Crystal & Symmetry & Theory & Remark & Result & measured \\
\hline
Zr2TiN4 & R-3m, no. 166 & r2SCAN meta-GGA & - & formation energy from the elements -1.54 eV atom⁻¹ & - \\
AuAl2TiS5 & Pc, no. 7 & r²SCAN+rVV10 & - & formation energy from the elements -1.16 eV atom⁻¹ & - \\
Mn2Te2Se & P6_3/mmc, no. 194 & r²SCAN+rVV10 & - & formation energy from the elements -0.54 eV atom⁻¹ & - \\
MnGa2Si3 & C2/m, no. 12 & r2SCAN meta-GGA & - & formation energy from the elements -0.05 eV atom⁻¹ & - \\
rubidium niobate & R-3, no. 148 & HSE06 hybrid DFT & - & calculated band-gap energy 5.45 eV & - \\
arsenic tritelluride & P3_1, no. 144 & r²SCAN+rVV10 & - & formation energy from the elements 0.05 eV atom⁻¹ & As2Te3 (C2/m): formation enthalpy -9 kcal/mol (298 K) \\
RbFe3V2O10 & R3 & r²SCAN+U & the magnetic order is undecided & net spin moment 0.00 μ_B/atom & - \\
WMn2B4 & Immm, no. 71 & r2SCAN meta-GGA & - & maximum magnetic moment on an individual atom 2.16 μB; net magnetization 0.82 T; absolute DOS spin polarization at E_F 29 %; ferromagnetic stabilization energy relative to the lowest competing magnetic order 19 meV per magnetic atom & - \\